Simulation summary

Formula, Symmetry, Method, Mean distance from the Mg site to its 4 nearest neighbours [Å]
monoclinic Cd6MgSeTe6, "Cm, no. 8", r2SCAN, 2.786
Mg4SSeTe2, Cm, PBEsol, 2.653